Relaxed structures from a DFT study of a Si dangling bond (backed by three Si, a centre of the Pb family) near the interface of SiO2 on Si0.75Ge0.25(110) strained to Si

They can include metastable forms and reference structures, such as a clean host or a free molecule. Learned potentials proposed many of the starting structures, and made any amorphous part.

A reaction's end (Ge24H6O73Si128), relaxed in r2SCAN:
231
Lattice="10.8886 0 0 0 11.5491 0 -0.1192 0.8476 31.2664" pbc="T T T"
Si 1.51 4.103 0.54
Si 1.494 0.328 0.613
Si 7.937 2.165 0.626
Si 7.972 6.083 0.623
Si 2.865 6.043 0.675
Si 1.466 7.906 0.65
Si 2.729 9.888 0.699
Si 6.636 0.219 0.846
Si 2.901 2.208 0.766
Si 6.687 4.139 0.829
Si 6.717 8.039 0.838
Si 8.078 9.94 0.801
Si 9.498 2.206 2.449
Si 0.008 0.307 2.501
Si 0.023 4.124 2.451
Si 9.499 6.028 2.459
Ge 0.019 7.955 2.568
Si 9.544 9.929 2.616
Si 4.032 6.052 2.708
Si 3.992 9.909 2.688
Si 5.351 0.252 2.776
Si 4.048 2.186 2.781
Ge 5.407 4.127 2.803
Ge 5.399 7.998 2.788
Si 1.242 0.274 4.537
Si 8.164 2.196 4.459
Si 1.288 4.162 4.486
Si 8.204 6.046 4.489
Si 6.787 0.292 4.612
Ge 2.618 2.202 4.641
Si 2.671 6.049 4.6
Si 1.302 7.946 4.607
Ge 2.648 9.904 4.63
Ge 8.187 9.907 4.597
Si 6.859 4.132 4.653
Si 6.827 7.948 4.666
Si 10.855 0.247 6.504
Ge 9.469 2.171 6.474
Ge -0.017 4.152 6.49
Si 4.083 6.044 6.502
Si 9.5 6.089 6.462
Si -0.024 7.981 6.547
Si 5.461 0.259 6.556
Ge 4.079 2.21 6.588
Si 5.473 4.146 6.551
Si 5.437 7.973 6.566
Si 4.085 9.9 6.558
Si 9.514 9.892 6.575
Ge 8.128 6.062 8.421
Ge 1.348 0.268 8.466
Si 6.792 0.267 8.488
Si 2.704 2.222 8.529
Si 8.129 2.19 8.462
Si 1.337 4.108 8.477
Si 6.778 4.103 8.489
Ge 2.72 6.051 8.472
Si 1.34 7.997 8.474
Si 6.754 8.005 8.52
Si 2.741 9.875 8.497
Si 8.149 9.899 8.494
Si 9.492 2.188 10.389
Si -0.007 4.086 10.409
Si 4.081 6.085 10.429
Ge 9.547 6.061 10.4
Si 0.022 8.018 10.431
Si 9.518 9.9 10.41
Si -0.03 11.82 10.433
Ge 5.406 11.819 10.444
Si 4.011 2.204 10.467
Ge 5.42 4.123 10.456
Si 5.437 7.986 10.475
Si 4.042 9.861 10.465
Si 8.138 2.192 12.32
Si 1.355 11.801 12.349
Si 2.686 2.186 12.404
Si 1.325 4.1 12.354
Si 6.783 4.094 12.413
Ge 8.14 6.05 12.389
Ge 2.684 6.061 12.357
Si 1.312 8.018 12.41
Si 6.753 7.992 12.433
Si 2.717 9.897 12.415
Ge 8.162 9.907 12.379
Si 6.775 11.838 12.401
Ge 9.553 2.202 14.233
Si 4.047 2.164 14.327
Si 0.022 4.147 14.306
Si 5.429 4.051 14.336
Ge 4.116 6.065 14.339
Si 9.527 6.056 14.322
Si -0.052 7.991 14.343
Ge 0.046 11.773 14.344
Si 5.43 11.834 14.332
Si 5.428 8.04 14.39
Si 4.039 9.927 14.389
Si 9.477 9.881 14.37
Si 6.799 4.028 16.237
Si 1.478 4.055 16.161
Ge 8.067 6.041 16.217
Si 2.646 6.054 16.208
Ge 8.258 2.145 16.257
Si 8.072 9.918 16.262
Si 6.739 11.835 16.287
Si 1.389 11.875 16.33
Si 2.865 2.168 16.351
Ge 1.262 8.011 16.356
Si 6.693 8.02 16.383
Si 2.717 9.934 16.377
Si 0.202 4.19 18.067
H 4.986 5.199 18.051
Si 9.508 5.917 18.066
Si 9.721 2.296 18.174
Si 5.554 3.644 18.194
Si 3.86 6.273 18.161
Si 9.401 9.976 18.17
Si -0.002 11.79 18.247
Si 5.403 11.958 18.235
Si 10.64 7.969 18.27
Si 5.301 8.078 18.368
Si 4.012 10.082 18.376
Si 3.831 2.175 18.542
O 8.739 2.693 19.44
O 8.579 5.446 19.357
O 1.022 4.364 19.503
O 8.495 10.145 19.543
O 6.416 11.805 19.539
O 6.438 3.899 19.55
O 3.125 5.961 19.566
O 0.848 11.568 19.638
O 6.075 7.685 19.789
O 3.136 10.283 19.769
Si 8.006 4.047 19.944
Si 1.911 5.333 20.445
Si 7.398 10.906 20.449
Si 0.292 7.936 20.545
Si 1.785 10.659 20.595
O 1.041 6.566 21.02
O 1.1 9.257 21.019
H 9.86 7.966 21.203
Si 6.098 8.217 21.317
O 6.615 9.75 21.276
O 8.244 4.106 21.514
O 8.078 11.91 21.517
O 2.515 4.519 21.682
O 4.621 8.228 21.998
O 1.977 11.474 21.966
O 6.992 7.243 22.276
O 3.128 2.109 22.612
O 4.972 4.003 22.587
Si 3.379 3.698 22.746
Si 7.709 0.846 23.013
O 6.616 2.026 23.028
Si 8.729 4.604 22.953
O 9.182 6.167 22.994
Si 2.105 0.991 23.17
O 9.982 3.732 23.452
Si 8.105 7.288 23.472
O 0.728 1.707 23.638
Si 6.096 3.429 23.62
Si 4.447 8.346 23.607
O 8.425 8.881 23.653
O 9.05 1.284 23.773
O 7.384 4.387 23.849
O 7.028 11.174 23.792
O 3.208 9.288 23.987
Si 10.227 2.301 24.177
O 4.127 6.871 24.216
O 5.828 8.931 24.238
O 2.947 4.077 24.272
Si 7.236 9.72 24.413
O 2.691 11.785 24.483
H 0.364 9.219 24.843
O 0.785 10.081 24.833
O 7.835 6.862 25.035
Si 2.384 10.272 24.979
O 5.348 3.287 25.06
Si 3.899 3.815 25.567
O 10.138 2.547 25.784
Si 3.616 6.71 25.75
O 2.013 6.975 25.846
O 7.594 9.922 25.976
O 10.297 7.174 26.113
O 9.084 4.896 26.328
O 4.006 5.248 26.324
Si 8.818 6.491 26.273
O 3.257 2.698 26.522
O 2.858 10.023 26.514
H 6.689 12.265 26.485
O 4.381 7.858 26.581
Si 9.47 3.451 26.949
Si 0.811 7.045 26.923
Si 6.772 10.898 26.996
O 5.304 10.293 27.187
Si 4.072 9.283 27.285
O 8.131 2.811 27.611
O 8.142 7.051 27.626
O 1.374 1.317 27.79
Si 2.65 2.289 27.949
O 0.881 5.762 27.876
O 1.015 8.31 27.893
O 10.476 3.594 28.214
O 7.478 10.884 28.451
O 9.866 12.039 28.545
O 2.176 3.636 28.723
O 9.686 9.436 28.708
O 3.741 1.492 28.844
Si 0.794 4.472 28.822
O 3.855 8.893 28.845
O 7.385 4.963 28.915
Si 7.457 3.363 28.979
Si 7.431 6.562 28.985
Si 0.539 12.134 28.959
O 5.933 2.849 29.066
O 5.925 7.158 29.076
Si 0.36 9.191 29.06
O 1.114 10.625 29.128
Si 8.936 10.821 29.093
Si 4.769 7.998 29.847
Si 4.807 2.072 29.912
O 8.311 2.918 30.297
O 8.324 6.99 30.283
O 0.66 1.343 30.389
O 0.55 4.882 30.369
O 0.479 8.522 30.524
O 3.789 6.986 30.651
O 8.872 10.913 30.7
O 5.525 0.912 30.778
H 3.557 10.752 30.828
O 4.006 3.06 30.913
O 5.517 9.011 30.859
H 5.593 5.037 30.98

A reaction's end (Ge24H6O73Si128), relaxed in r2SCAN:
231
Lattice="10.8886 0 0 0 11.5491 0 -0.1192 0.8476 31.2664" pbc="T T T"
Si 1.511 4.1 0.538
Si 1.496 0.328 0.614
Si 7.938 2.165 0.627
Si 7.972 6.082 0.625
Si 2.865 6.043 0.672
Si 1.465 7.905 0.652
Si 2.729 9.887 0.701
Si 6.638 0.219 0.849
Si 2.904 2.208 0.767
Si 6.688 4.138 0.831
Si 6.718 8.04 0.838
Si 8.08 9.94 0.801
Si 9.499 2.206 2.45
Si 0.009 0.308 2.502
Si 0.024 4.124 2.451
Si 9.499 6.028 2.46
Ge 0.019 7.955 2.571
Si 9.545 9.929 2.617
Si 4.031 6.051 2.706
Si 3.992 9.909 2.69
Si 5.351 0.252 2.779
Si 4.048 2.186 2.783
Ge 5.406 4.127 2.804
Ge 5.399 7.998 2.788
Si 1.242 0.274 4.539
Si 8.163 2.197 4.46
Si 1.288 4.162 4.486
Si 8.203 6.046 4.49
Si 6.787 0.293 4.615
Ge 2.617 2.203 4.643
Si 2.671 6.05 4.599
Si 1.302 7.947 4.609
Ge 2.648 9.905 4.633
Ge 8.187 9.907 4.598
Si 6.858 4.132 4.655
Si 6.826 7.949 4.668
Si 10.853 0.248 6.506
Ge 9.468 2.173 6.474
Ge -0.018 4.153 6.492
Si 4.082 6.045 6.502
Si 9.498 6.09 6.463
Si -0.025 7.982 6.548
Si 5.459 0.261 6.56
Ge 4.077 2.211 6.591
Si 5.471 4.147 6.554
Si 5.436 7.974 6.568
Si 4.083 9.901 6.562
Si 9.513 9.893 6.577
Ge 8.126 6.064 8.422
Ge 1.344 0.269 8.47
Si 6.79 0.269 8.492
Si 2.702 2.222 8.533
Si 8.126 2.192 8.462
Si 1.335 4.109 8.48
Si 6.775 4.104 8.493
Ge 2.718 6.053 8.472
Si 1.337 7.998 8.477
Si 6.752 8.008 8.523
Si 2.738 9.876 8.502
Si 8.147 9.901 8.497
Si 9.488 2.189 10.388
Si -0.011 4.088 10.412
Si 4.08 6.09 10.428
Ge 9.543 6.064 10.4
Si 0.018 8.022 10.433
Si 9.512 9.903 10.416
Si -0.033 11.822 10.439
Ge 5.405 11.819 10.45
Si 4.008 2.204 10.471
Ge 5.414 4.124 10.459
Si 5.434 7.99 10.48
Si 4.038 9.865 10.472
Si 8.13 2.194 12.314
Si 2.685 2.191 12.41
Si 1.329 4.109 12.35
Si 6.773 4.092 12.417
Ge 8.129 6.045 12.383
Ge 2.683 6.071 12.352
Si 1.31 8.023 12.41
Si 6.746 7.992 12.441
Si 2.712 9.906 12.425
Ge 8.159 9.904 12.39
Si 1.348 11.81 12.361
Si 6.769 11.836 12.412
Ge 9.55 2.232 14.218
Si 4.041 2.181 14.339
Si 5.429 4.068 14.346
Si 0.037 4.157 14.304
Si 9.519 6.047 14.307
Ge 4.095 6.059 14.34
Si 10.829 7.97 14.338
Si 5.417 11.848 14.346
Si 5.416 8.029 14.399
Si 4.035 9.923 14.405
Si 9.482 9.875 14.38
Ge 0.027 11.788 14.355
Ge 8.255 2.253 16.235
Si 1.473 4.057 16.178
Ge 8.069 6.054 16.202
Si 6.819 11.898 16.242
Si 6.722 4.094 16.3
Si 2.712 6.017 16.27
Si 2.609 9.888 16.333
Si 8.074 9.93 16.271
Si 1.365 11.89 16.348
Si 2.863 2.166 16.367
Ge 1.247 7.925 16.352
Si 6.694 8.028 16.385
H 4.836 10.805 17.878
Si 0.189 4.2 18.09
Si 9.499 5.933 18.066
Si 5.562 0.687 18.198
Si 9.671 2.334 18.181
Si 4.028 5.911 18.2
Si 9.406 9.983 18.173
Si 5.386 3.983 18.258
Si 10.639 7.971 18.272
Si -0.032 11.82 18.263
Si 5.308 7.847 18.364
Si 3.82 9.723 18.351
Si 3.854 2.206 18.551
O 8.586 2.73 19.364
O 8.561 5.486 19.354
O 1.009 4.357 19.526
O 8.493 10.142 19.544
O 6.372 11.745 19.526
O 6.351 4.071 19.613
O 3.095 5.978 19.559
O 0.848 11.577 19.638
O 3.154 10.301 19.725
O 6.104 7.661 19.805
Si 7.931 4.107 19.933
Si 1.909 5.341 20.448
Si 7.391 10.887 20.45
Si 0.302 7.94 20.544
Si 1.794 10.671 20.582
O 1.026 6.566 21.031
O 1.143 9.255 20.995
H 9.878 8.014 21.217
Si 6.102 8.2 21.326
O 6.617 9.736 21.282
O 8.275 4.108 21.49
O 8.05 11.923 21.495
O 2.503 4.527 21.697
O 2.015 11.48 21.947
O 4.621 8.223 21.996
O 6.989 7.233 22.295
O 3.135 2.119 22.62
O 4.969 4.018 22.593
Si 3.375 3.711 22.753
Si 8.741 4.606 22.934
Si 7.7 0.854 23.001
O 6.605 2.031 23.024
O 9.192 6.171 22.99
Si 2.114 0.994 23.164
O 9.992 3.736 23.444
Si 8.113 7.285 23.479
O 0.726 1.696 23.622
Si 6.097 3.44 23.615
Si 4.448 8.344 23.606
O 9.05 1.291 23.744
O 8.426 8.88 23.654
O 7.393 4.39 23.829
O 7.033 11.176 23.781
O 3.205 9.285 23.982
Si 10.229 2.301 24.162
O 4.132 6.87 24.219
O 5.825 8.939 24.234
O 2.95 4.08 24.284
Si 7.236 9.723 24.408
O 2.691 11.781 24.475
O 0.785 10.079 24.825
H 0.361 9.219 24.862
O 7.842 6.858 25.04
Si 2.383 10.269 24.975
O 5.36 3.3 25.061
Si 3.909 3.819 25.573
O 10.134 2.538 25.772
Si 3.624 6.712 25.755
O 2.021 6.977 25.853
O 7.592 9.929 25.971
O 10.304 7.171 26.115
O 9.092 4.892 26.327
O 4.014 5.251 26.332
Si 8.826 6.486 26.277
H 6.691 0.723 26.481
O 3.273 2.696 26.526
O 2.857 10.021 26.51
O 4.39 7.863 26.579
Si 9.475 3.443 26.943
Si 0.817 7.042 26.928
Si 6.772 10.905 26.993
O 5.303 10.303 27.183
Si 4.075 9.287 27.283
O 8.136 2.808 27.61
O 8.15 7.047 27.629
O 1.382 1.314 27.788
Si 2.658 2.286 27.95
O 0.886 5.758 27.878
O 1.016 8.307 27.899
O 10.486 3.584 28.204
O 7.48 10.89 28.446
O 9.87 12.04 28.544
O 2.183 3.633 28.723
O 9.686 9.438 28.707
O 3.746 1.487 28.848
Si 0.799 4.465 28.82
O 3.86 8.896 28.843
O 7.385 4.96 28.914
Si 7.46 3.361 28.978
Si 7.434 6.559 28.986
Si 0.544 12.133 28.958
O 5.938 2.843 29.066
O 5.928 7.158 29.074
Si 0.359 9.191 29.062
O 1.116 10.624 29.128
Si 8.937 10.824 29.091
Si 4.772 7.998 29.845
Si 4.811 2.069 29.915
O 8.314 2.918 30.298
O 8.325 6.987 30.285
O 0.664 1.343 30.387
O 0.55 4.873 30.367
O 0.474 8.525 30.528
O 3.789 6.988 30.647
O 8.87 10.917 30.698
O 5.528 0.909 30.781
H 3.558 10.75 30.831
O 4.01 3.058 30.915
O 5.519 9.011 30.858
H 5.594 5.035 30.98

A reaction's end (Ge24H6O73Si128), relaxed in r2SCAN:
231
Lattice="10.8886 0 0 0 11.5491 0 -0.1192 0.8476 31.2664" pbc="T T T"
Si 1.509 4.1 0.54
Si 1.496 0.329 0.611
Si 7.937 2.166 0.626
Si 7.971 6.084 0.626
Si 1.466 7.906 0.647
Si 2.863 6.041 0.674
Si 2.729 9.888 0.697
Si 6.636 0.221 0.847
Si 2.903 2.209 0.767
Si 6.688 4.14 0.831
Si 6.716 8.041 0.836
Si 8.079 9.941 0.799
Si 9.499 2.207 2.449
Si 0.009 0.308 2.499
Si 0.022 4.125 2.451
Si 9.5 6.029 2.459
Ge 0.02 7.956 2.567
Si 9.544 9.929 2.614
Si 4.031 6.052 2.707
Si 3.992 9.91 2.686
Si 5.352 0.253 2.777
Si 4.049 2.186 2.783
Ge 5.407 4.128 2.804
Ge 5.399 7.999 2.787
Si 1.242 0.275 4.536
Si 8.164 2.197 4.459
Si 1.288 4.163 4.485
Si 8.204 6.048 4.488
Si 6.788 0.293 4.611
Ge 2.617 2.203 4.641
Si 2.671 6.05 4.598
Si 1.303 7.948 4.606
Ge 2.648 9.906 4.629
Ge 8.188 9.908 4.595
Si 6.86 4.133 4.654
Si 6.828 7.95 4.664
Si 10.854 0.249 6.502
Ge 9.469 2.173 6.475
Ge -0.018 4.153 6.489
Si 4.084 6.045 6.499
Si 9.5 6.09 6.461
Si -0.023 7.983 6.546
Si 5.462 0.261 6.555
Ge 4.08 2.211 6.587
Si 5.474 4.147 6.552
Si 5.438 7.974 6.563
Si 4.085 9.902 6.555
Si 9.515 9.893 6.573
Ge 8.127 6.064 8.42
Ge 1.349 0.271 8.463
Si 6.794 0.269 8.486
Si 2.706 2.224 8.528
Si 8.129 2.193 8.464
Si 1.337 4.109 8.474
Si 6.777 4.104 8.492
Ge 2.719 6.051 8.467
Si 1.342 7.998 8.473
Si 6.752 8.007 8.517
Si 2.743 9.877 8.494
Si 8.149 9.901 8.49
Si 9.493 2.193 10.392
Si -0.007 4.09 10.405
Si 4.077 6.084 10.424
Ge 9.547 6.065 10.396
Si 0.022 8.021 10.428
Si 9.518 9.902 10.406
Si -0.032 11.823 10.429
Ge 5.411 11.821 10.444
Si 4.012 2.204 10.467
Ge 5.421 4.126 10.462
Si 5.431 7.983 10.469
Si 4.044 9.866 10.462
Si 8.145 2.199 12.327
Si 1.324 4.109 12.348
Si 1.352 11.802 12.348
Si 2.675 2.194 12.398
Si 6.792 4.102 12.416
Ge 2.684 6.069 12.352
Ge 8.15 6.056 12.39
Si 1.312 8.022 12.405
Si 6.742 7.986 12.426
Si 2.715 9.9 12.409
Ge 8.147 9.894 12.363
Si 6.782 11.841 12.4
Si 4.079 2.179 14.289
Ge 9.523 2.226 14.272
Si 0.04 4.148 14.308
Si 5.447 4.089 14.345
Ge 4.104 6.079 14.334
Si 9.544 6.054 14.32
Ge -0.041 11.748 14.292
Si 5.44 11.835 14.333
Si -0.027 7.98 14.35
Si 5.435 8.04 14.392
Si 9.446 9.831 14.358
Si 4.046 9.933 14.371
H 1.808 1.487 16.232
Si 1.503 4.179 16.167
Ge 8.083 6.052 16.203
Ge 8.192 2.193 16.281
Si 6.735 4.097 16.305
Si 2.749 6.114 16.282
Si 8.062 9.912 16.261
Si 1.159 11.611 16.343
Si 6.739 11.832 16.29
Si 3.104 2.477 16.387
Ge 1.289 8.015 16.374
Si 6.691 8.015 16.393
Si 2.764 9.919 16.383
Si 0.216 4.19 18.081
Si 9.528 5.933 18.055
Si 9.673 2.33 18.177
Si 4.051 5.986 18.222
Si 9.355 9.936 18.2
Si 5.405 11.912 18.233
Si 5.396 4.038 18.254
Si 10.664 7.974 18.28
Si 10.786 11.779 18.331
Si 5.287 7.957 18.375
Si 4.031 10.017 18.401
Si 3.936 2.205 18.538
O 8.655 2.762 19.399
O 8.606 5.504 19.358
O 1.019 4.351 19.522
O 6.419 11.789 19.54
O 6.388 4.09 19.588
O 3.088 5.996 19.56
O 8.439 10.064 19.566
O 0.82 11.554 19.666
O 6.104 7.697 19.805
O 3.115 10.268 19.761
Si 7.96 4.131 19.938
Si 1.915 5.34 20.448
Si 7.374 10.881 20.467
Si 0.29 7.926 20.563
Si 1.779 10.645 20.609
O 1.018 6.55 21.041
O 1.095 9.248 21.048
H 9.848 7.967 21.199
Si 6.09 8.213 21.333
O 6.576 9.758 21.321
O 8.26 4.144 21.501
O 8.084 11.89 21.512
O 2.517 4.519 21.687
O 4.608 8.209 22.004
O 1.988 11.474 21.967
O 6.986 7.244 22.296
O 3.139 2.109 22.616
O 4.977 4.007 22.588
Si 3.384 3.701 22.747
Si 8.738 4.618 22.948
Si 7.717 0.847 23.005
O 6.63 2.033 23.01
O 9.189 6.182 23.012
Si 2.114 0.993 23.172
O 9.989 3.739 23.443
Si 8.103 7.295 23.486
O 0.738 1.713 23.639
Si 6.106 3.432 23.613
Si 4.438 8.343 23.611
O 8.416 8.889 23.663
O 9.063 1.287 23.754
O 7.394 4.389 23.845
O 7.032 11.19 23.802
O 3.19 9.277 23.988
Si 10.234 2.308 24.168
O 4.132 6.868 24.227
O 5.812 8.949 24.239
O 2.957 4.075 24.277
Si 7.224 9.73 24.416
O 2.696 11.782 24.484
H 0.354 9.232 24.841
O 0.779 10.091 24.84
O 7.829 6.868 25.048
Si 2.38 10.27 24.98
O 5.361 3.282 25.055
Si 3.914 3.811 25.567
O 10.135 2.549 25.777
Si 3.623 6.704 25.76
O 2.019 6.964 25.858
O 7.578 9.927 25.982
O 10.299 7.173 26.115
O 9.084 4.898 26.331
O 4.02 5.242 26.329
Si 8.819 6.493 26.278
H 6.673 0.721 26.493
O 3.273 2.693 26.524
O 2.856 10.019 26.515
O 4.384 7.856 26.59
Si 9.47 3.451 26.945
Si 0.812 7.044 26.927
Si 6.762 10.903 27.004
O 5.297 10.295 27.207
Si 4.068 9.281 27.291
O 8.132 2.811 27.61
O 8.148 7.053 27.634
O 1.378 1.318 27.787
Si 2.655 2.29 27.947
O 0.873 5.767 27.889
O 1.015 8.314 27.892
O 10.479 3.589 28.209
O 7.478 10.893 28.455
O 9.868 12.043 28.545
O 2.178 3.638 28.718
O 9.685 9.441 28.708
O 3.74 1.493 28.849
Si 0.793 4.468 28.822
O 7.385 4.963 28.919
O 3.847 8.887 28.851
Si 7.458 3.364 28.978
Si 7.433 6.562 28.989
Si 0.542 12.137 28.957
O 5.935 2.848 29.067
O 5.927 7.159 29.079
Si 0.359 9.195 29.058
O 1.114 10.628 29.129
Si 8.937 10.827 29.092
Si 4.768 7.996 29.848
Si 4.808 2.073 29.914
O 8.312 2.919 30.298
O 8.325 6.99 30.288
O 0.664 1.346 30.387
O 0.548 4.871 30.371
O 0.478 8.524 30.523
O 3.791 6.981 30.654
O 8.874 10.918 30.701
O 5.524 0.913 30.781
H 3.558 10.752 30.827
O 4.009 3.063 30.916
O 5.514 9.011 30.861
H 5.593 5.036 30.982

A reaction's end (Ge24H6O73Si128), relaxed in r2SCAN:
231
Lattice="10.8886 0 0 0 11.5491 0 -0.1192 0.8476 31.2664" pbc="T T T"
Si 1.511 4.101 0.539
Si 1.496 0.328 0.613
Si 7.937 2.164 0.627
Si 7.972 6.082 0.626
Si 1.466 7.905 0.65
Si 2.865 6.043 0.673
Si 2.729 9.887 0.699
Si 6.637 0.218 0.849
Si 2.903 2.208 0.766
Si 6.687 4.138 0.83
Si 6.717 8.04 0.837
Si 8.08 9.939 0.801
Si 9.499 2.206 2.449
Si 0.009 0.308 2.5
Si 0.023 4.124 2.45
Si 9.5 6.028 2.459
Ge 0.019 7.955 2.568
Si 9.545 9.929 2.616
Si 4.031 6.052 2.706
Si 3.992 9.909 2.687
Si 5.351 0.252 2.778
Si 4.048 2.185 2.783
Ge 5.405 4.127 2.804
Ge 5.398 7.999 2.787
Si 1.241 0.274 4.537
Si 8.163 2.197 4.459
Si 1.288 4.162 4.484
Si 8.203 6.047 4.487
Si 6.787 0.293 4.613
Ge 2.616 2.203 4.642
Si 2.67 6.05 4.598
Si 1.302 7.947 4.607
Ge 2.647 9.905 4.629
Ge 8.187 9.907 4.596
Si 6.858 4.132 4.653
Si 6.827 7.949 4.664
Si 10.851 0.249 6.502
Ge 9.466 2.173 6.474
Ge -0.019 4.153 6.488
Si 4.084 6.045 6.498
Si 9.498 6.09 6.459
Si -0.025 7.982 6.546
Si 5.46 0.261 6.556
Ge 4.078 2.211 6.588
Si 5.473 4.146 6.551
Si 5.436 7.974 6.563
Si 4.083 9.902 6.556
Si 9.512 9.893 6.575
Ge 8.125 6.063 8.417
Ge 1.344 0.271 8.463
Si 6.789 0.269 8.489
Si 2.703 2.222 8.53
Si 8.127 2.192 8.465
Si 1.337 4.109 8.473
Si 6.775 4.103 8.49
Ge 2.72 6.051 8.467
Si 1.34 7.997 8.472
Si 6.75 8.008 8.518
Si 2.736 9.879 8.493
Si 8.146 9.901 8.494
Si 9.491 2.187 10.392
Si -0.01 4.086 10.402
Si 4.08 6.088 10.424
Ge 9.544 6.063 10.393
Si 0.021 8.019 10.427
Si 9.518 9.899 10.407
Si -0.032 11.82 10.432
Ge 5.406 11.82 10.449
Si 4.007 2.206 10.471
Ge 5.417 4.124 10.458
Si 5.425 7.997 10.467
Si 4.031 9.87 10.461
Si 8.14 2.191 12.326
Si 1.325 4.108 12.345
Ge 2.678 6.071 12.345
Si 2.676 2.184 12.409
Si 6.78 4.091 12.415
Ge 8.109 6.066 12.36
Si 1.308 8.024 12.406
Si 6.737 8.007 12.422
Si 2.713 9.9 12.417
Ge 8.179 9.899 12.385
Si 1.346 11.803 12.354
Si 6.79 11.828 12.4
Si 10.822 4.199 14.233
Si 4.087 2.145 14.297
Ge 9.516 2.213 14.272
Si 5.438 4.059 14.346
Ge 4.114 6.056 14.312
Si 9.479 6.109 14.29
Si 5.451 11.802 14.332
Si -0.029 7.99 14.355
Si 5.436 8.028 14.391
Si 4.037 9.909 14.389
Si 9.492 9.881 14.385
Ge 0.04 11.792 14.354
H 2.035 3.035 15.976
Si 1.265 4.381 16.145
Ge 8.059 6.048 16.2
Ge 8.189 2.189 16.285
Si 6.723 4.081 16.3
Si 2.785 6.091 16.274
Si 8.079 9.914 16.266
Si 1.38 11.801 16.347
Si 6.74 11.82 16.304
Si 3.081 1.869 16.401
Ge 1.288 7.969 16.378
Si 6.692 8.019 16.393
Si 2.727 9.883 16.39
Si 0.151 4.205 18.134
Si 9.475 5.947 18.078
Si 9.667 2.311 18.187
Si 5.389 3.979 18.246
Si 4.068 5.94 18.23
Si 9.41 9.975 18.175
Si 5.387 11.869 18.245
Si 10.656 7.97 18.282
Si -0.012 11.806 18.276
Si 5.29 7.928 18.372
Si 4.015 9.967 18.397
Si 3.914 2.16 18.548
O 8.646 2.744 19.408
O 8.534 5.497 19.359
O 1.01 4.366 19.534
O 6.414 11.761 19.541
O 6.361 4.029 19.598
O 3.097 5.981 19.56
O 8.513 10.131 19.553
O 0.848 11.574 19.655
O 6.111 7.67 19.801
O 3.107 10.218 19.763
Si 7.931 4.104 19.944
Si 1.919 5.349 20.458
Si 7.407 10.884 20.458
Si 0.281 7.93 20.564
Si 1.78 10.644 20.603
O 1.037 6.569 21.047
O 1.055 9.268 21.048
H 9.838 7.944 21.199
Si 6.114 8.199 21.325
O 6.64 9.729 21.298
O 8.246 4.131 21.505
O 8.082 11.906 21.513
O 2.518 4.521 21.693
O 4.634 8.219 22
O 2.004 11.466 21.964
O 6.998 7.226 22.295
O 3.135 2.109 22.616
O 4.977 4.003 22.596
Si 3.383 3.699 22.753
Si 8.735 4.603 22.95
Si 7.713 0.841 23.011
O 6.623 2.024 23.027
O 9.196 6.164 23.014
Si 2.115 0.986 23.169
O 9.985 3.72 23.436
Si 8.114 7.282 23.486
O 0.733 1.696 23.634
Si 6.104 3.427 23.623
Si 4.455 8.341 23.607
O 8.431 8.876 23.663
O 9.056 1.274 23.771
O 7.031 11.171 23.791
O 7.394 4.38 23.853
O 3.213 9.282 23.984
Si 10.232 2.294 24.17
O 4.133 6.867 24.22
O 5.831 8.929 24.245
O 2.953 4.073 24.282
Si 7.239 9.718 24.415
O 2.698 11.781 24.483
H 0.373 9.213 24.812
O 0.791 10.076 24.828
O 7.836 6.859 25.048
Si 2.389 10.266 24.975
O 5.358 3.283 25.065
Si 3.91 3.812 25.572
O 10.142 2.545 25.778
Si 3.624 6.706 25.754
O 2.02 6.97 25.852
O 7.595 9.926 25.979
O 10.303 7.17 26.116
O 9.09 4.894 26.333
O 4.016 5.245 26.33
Si 8.824 6.487 26.28
H 6.686 0.718 26.486
O 3.269 2.694 26.529
O 2.86 10.017 26.511
O 4.388 7.854 26.585
Si 9.475 3.446 26.946
Si 0.817 7.042 26.926
Si 6.772 10.9 26.997
O 5.305 10.293 27.191
Si 4.075 9.281 27.284
O 8.136 2.808 27.612
O 8.152 7.049 27.634
O 1.379 1.315 27.791
O 0.885 5.76 27.881
O 1.017 8.308 27.897
Si 2.655 2.287 27.952
O 10.483 3.586 28.211
O 7.479 10.889 28.453
O 9.868 12.039 28.546
O 2.18 3.633 28.727
O 9.686 9.437 28.708
Si 0.797 4.467 28.822
O 3.856 8.891 28.846
O 3.742 1.488 28.851
O 7.386 4.96 28.918
Si 7.46 3.36 28.979
Si 7.435 6.559 28.989
Si 0.541 12.133 28.959
O 5.937 2.843 29.067
O 5.929 7.157 29.079
Si 0.36 9.191 29.06
O 1.115 10.624 29.131
Si 8.937 10.822 29.092
Si 4.771 7.997 29.846
Si 4.81 2.07 29.915
O 8.313 2.917 30.299
O 8.326 6.987 30.288
O 0.661 1.343 30.389
O 0.55 4.876 30.369
O 0.476 8.523 30.526
O 3.791 6.985 30.651
O 8.873 10.914 30.701
O 5.527 0.91 30.782
H 3.558 10.75 30.828
O 4.011 3.06 30.917
O 5.517 9.01 30.859
H 5.593 5.035 30.981
